## Mn at the Σ5 (310)[001] symmetric tilt grain boundary in bcc Mo, substituting for Mo 1.2 Å from the boundary plane, one solute atom per 0.78 nm²
DFT-r2SCAN results
remark: this method missed its lab check
E_seg vs. substitutional solute in bulk Mo (E_seg < 0: segregation favored): -0.22 eV